A missing zinc atom in ZnO (charge -1, spin 1/2, about Cs symmetry, nucleus: Zn with 4 O at 1.92 to 2.01 Å, 2.01 Å from the atom with the most spin) was studied in r2SCAN on HSE06 geometries (remark: the isotropic part lacks core polarization), where its isotropic hyperfine coupling constant of ⁶⁷Zn equals -17.3 MHz and its b(⁶⁷Zn) (hyperfine convention A∥ = a + 2b) equals 2.67 MHz.

F on O's site next to interstitial F in InGaZnO4 (P2/m) (Ga and Zn ordered in rows, charge +2, spin 1, on the O site with 2 Ga and 2 Zn at a mean 1.99 Å, about C1 symmetry, nucleus: Zn with 5 O at 1.96 to 2.13 Å, 5.05 Å from the atom with the most spin) was studied in DD-PBE0 on HSE06 geometries (remark: the defect's images may have set the spin's place; the isotropic part lacks core polarization), where its isotropic hyperfine coupling constant of ⁶⁷Zn equals -13.8 MHz and its b(⁶⁷Zn) (hyperfine convention A∥ = a + 2b) equals 0.69 MHz.